{"formula": "a-As₂Se₃", "case": "one N2 molecule, at one cell's lowest site, centred 2.93 Å from the nearest atom of the undisturbed glass, closest contact N to Se 3.33 Å", "xc": "r2SCAN on r2SCAN+rVV10 geometries", "remark": "not checked against measurements; a learned potential made the glass", "solution energy E_sol (gas-phase reference, negative = bound) [eV]": 0.08}